{"formula": "InGaZnO4 (amorphous)", "case": "Zn atom (bonded to 4 O; to 5 O without the defect; 2.86 Å from the defect) at interstitial H (charge -1; as H on metal; nearest metals Ga at 1.6 Å, Zn at 1.8 Å, Zn at 2.9 Å, Ga at 3.1 Å and Zn at 3.5 Å)", "xc": "r2SCAN", "remark": "not checked against measurements; a learned potential made the glass; usually not the lowest form at this charge; includes a lasting rearrangement of the glass; without the cell's charged background, about 0.2 eV higher per unit of positive charge; with the core hole its sign may differ", "Zn 1s XPS binding energy shift (initial-state approximation) referenced to the mean of all Zn sites in the defect-free film [eV]": -0.23, "Zn 1s binding energy shift without final-state effects, relative to the same atom in the absence of the defect [eV]": 0.21}